Calculated properties

compound  symmetry  system  theory  remark  result
ordered Hf<sub>0.5</sub>Zr<sub>0.5</sub>O<sub>2</sub>  No. 7  defect pair of substitutional Ti on the Hf site and substitutional N on the O site, ordered phase of the alloy, minimum-energy defect configuration at each q  HSE06  not checked against measurements  lowest principal value of the elastic dipole (positive if it expands the crystal) (charge -1, Fermi level at the valence band top) -4.2 eV; middle principal value of the elastic dipole (positive if it expands the crystal) (charge -1, Fermi level at the valence band top) -2.4 eV; highest principal value of the elastic dipole (positive if it expands the crystal) (charge -1, Fermi level at the valence band top) 1.7 eV
baddeleyite-type hafnium(IV) oxide  -  defect pair of substitutional W on the Hf site and substitutional La on the Hf site, most stable configuration of each charge state  HSE06  the supercell may bias an open shell's anisotropy; not checked against measurements  lowest principal value of the elastic dipole (positive if it expands the crystal) (charge -1, Fermi level at the valence band top) 11.9 eV; middle principal value of the elastic dipole (positive if it expands the crystal) (charge -1, Fermi level at the valence band top) 14.2 eV; highest principal value of the elastic dipole (positive if it expands the crystal) (charge -1, Fermi level at the valence band top) 21.5 eV
wurtzite gallium mononitride  No. 186  defect pair of interstitial N and substitutional Sc on the Ga site, most stable configuration of each charge state  DD-r2SCAN  not checked against measurements  lowest principal value of the elastic dipole (positive if it expands the crystal) (charge -1, Fermi level at the valence band top) 15.2 eV; middle principal value of the elastic dipole (positive if it expands the crystal) (charge -1, Fermi level at the valence band top) 18.3 eV; highest principal value of the elastic dipole (positive if it expands the crystal) (charge -1, Fermi level at the valence band top) 30.8 eV
alpha-aluminum(III) oxide  -  defect pair of a missing Al atom and substitutional Ca on the Al site, most stable configuration of each charge state  r²SCAN  the supercell may bias an open shell's anisotropy; not checked against measurements  lowest principal value of the elastic dipole (positive if it expands the crystal) (charge -3, Fermi level at the valence band top) 17.7 eV; middle principal value of the elastic dipole (positive if it expands the crystal) (charge -3, Fermi level at the valence band top) 30.0 eV; highest principal value of the elastic dipole (positive if it expands the crystal) (charge -3, Fermi level at the valence band top) 40.2 eV